Computed values

DFT (r2SCAN) run on AsSScZn (No. 186) finished: calculated band gap = 0.70 eV
hybrid DFT (HSE06) run on B2FLuO4 (No. 38) finished: calculated least direct gap = 7.07 eV
rev-vdW-DF2 run on ClF6S2Sb (No. 1) finished: volume = 18.9 Å³ per atom
DFT (r2SCAN) run on LiB2N2 (C2/m) finished: volume = 8.9 Å³ per atom
DFT-PBE run on Co2LaZn3 (No. 191) finished: volume = 16.4 Å³ per atom
DFT (r2SCAN) run on open-framework Si (Si24) finished: density = 2.15 g/cm³, energy above competing phases = 110 meV/atom, cohesive energy = 4.56 eV/atom; vs experimental value: density 2.163 g/cm³ (Si24); Si (Fd-3m): cohesive energy 439 kJ/mol (standard atomisation enthalpy)
DFT (r2SCAN) run on Bi2Pd15Tl3 (No. 123) finished: magnetic moment = 0.00 μB per atom
DFT (r2SCAN) run on BOsZr (No. 51) finished: formation energy = -0.70 eV per atom
DFT (r2SCAN) run on CoGeHfTe2 (No. 129) finished: volume = 24.0 Å³ per atom
DFT (r2SCAN) run on Eu3Pt7B2 (R-3m) finished: formation energy = -0.93 eV per atom
DFT-PBE run on FePd3 (No. 194) finished: volume = 14.7 Å³ per atom
DFT (r2SCAN) run on CMoTa (No. 157) finished: volume = 13.1 Å³ per atom
DFT-PBE run on EuMgPd (No. 62) finished: formation energy = -0.63 eV per atom
r2SCAN+U run on Co2O4V (No. 141) finished: calculated band gap = 0.52 eV
DFT-PBE run on Cs2PtCr2S4 (Fmmm) finished: magnetic moment = 0.00 μB per atom
r2SCAN+U+rVV10 run on Mn2O4Sr (No. 11) finished: largest atomic moment = 3.28 μB, magnetisation = 0.00 T, lead of parallel spins over the best other order = -52 meV per magnetic atom
DFT-PBEsol run on Cu2Fe2S3Te (No. 5) finished: magnetic moment = 0.00 μB per atom
DFT (r2SCAN) run on NaO6OsPbTi (No. 8) finished: magnetic moment = 0.00 μB per atom
DFT (r2SCAN) run on Ca2NH (Fd-3m) finished: formation energy = -0.94 eV per atom
hybrid DFT (HSE06) run on AlC2LiN4 (No. 12) finished: calculated band gap = 4.75 eV
DFT (r2SCAN) run on AuNiZr (No. 107) finished: volume = 16.6 Å³ per atom
r2SCAN+rVV10 run on Ti3S2Br6 (P-3m1) finished: density = 4.24 g/cm³, energy above competing phases = 24 meV/atom, cohesive energy = 4.15 eV/atom, states at Fermi level = 0.19 per eV per atom
DFT (r2SCAN) run on Chevrel-phase Mo6Se8Tl finished: magnetic moment = 0.00 μB per atom
hybrid DFT (HSE06) run on NdO3Sm (No. 73) (remark: 4f levels left out) finished: calculated least direct gap = 5.17 eV